Formula & Symmetry & System & Functional & Result \\
\hline
Y2RhSi3 & P63/mmc & - & r2SCAN meta-GGA & density of states N(E) averaged over approximately E$_{F}$ ± 0.4 eV 0.293 states/eV per atom \\
Zr$_{5}$Si$_{2}$As & Fmmm, orthorhombic & - & r2SCAN meta-GGA & density of states N(E) averaged over approximately E$_{F}$ ± 0.4 eV 0.775 states/eV per atom \\
ZnGeAs2 & P-4m2 & Al substituting for Ge, 1 in 8 & r2SCAN meta-GGA & density of states N(E) averaged over approximately E$_{F}$ ± 0.4 eV 0.211 states/eV per atom \\
SnGe$_{11}$ & C222, orthorhombic & neutral missing germanium atom (site 5 of 5), 24-atom simulation cell & DFT (PBEsol) & density of states N(E) averaged over approximately E$_{F}$ ± 0.4 eV 0.261 states/eV per atom \\
HfMoSi$_{4}$ & P4/mmm, tetragonal & - & LAK & density of states N(E) averaged over approximately E$_{F}$ ± 0.4 eV 0.241 states/eV per atom \\
Ni$_{2}$CoCu$_{5}$Al$_{8}$ & Amm2, orthorhombic & - & BEEF-vdW & density of states N(E) averaged over approximately E$_{F}$ ± 0.4 eV 0.247 states/eV per atom \\
Ta$_{2}$NbIn$_{2}$Se$_{6}$ & C2, monoclinic & hafnium substituting for tantalum, substituted fraction x = 1/6 & HSE06 hybrid DFT & density of states N(E) averaged over approximately E$_{F}$ ± 0.4 eV 0.238 states/eV per atom \\
Mg$_{2}$CoCu$_{3}$O$_{6}$ & Pm, monoclinic & - & DFT (PBEsol) & density of states N(E) averaged over approximately E$_{F}$ ± 0.4 eV 0.552 states/eV per atom; spin polarisation of the electronic states near the Fermi level -34.37 %; maximum local spin moment 1.694 Bohr magnetons \\
PdAu$_{2}$In & P4/mmm, tetragonal & neutral missing palladium atom, 32-atom simulation cell & r2SCAN meta-GGA & density of states N(E) averaged over approximately E$_{F}$ ± 0.4 eV 0.368 states/eV per atom \\
SrCaLa$_{2}$In$_{4}$ & R$\bar{3}$m, rhombohedral & silver substituting for indium (14-fold site), substituted fraction x = 1/16 & r²SCAN+SOC & density of states N(E) averaged over approximately E$_{F}$ ± 0.4 eV 0.616 states/eV per atom \\
Ir3Co4Pt & P4mm & Zn substituting for Ir (site 2 of 3), 8.33% Zn & BEEF-vdW & density of states N(E) averaged over approximately E$_{F}$ ± 0.4 eV 1.255 states/eV per atom; spin polarisation of the electronic states near the Fermi level -21.50 %; M$_{tot}$ per cell 24.11 Bohr magnetons; maximum local spin moment 1.734 Bohr magnetons \\
hafnium nitride & P6$_{3}$/mmc, hexagonal & - & HSEsol & density of states N(E) averaged over approximately E$_{F}$ ± 0.4 eV 0.200 states/eV per atom \\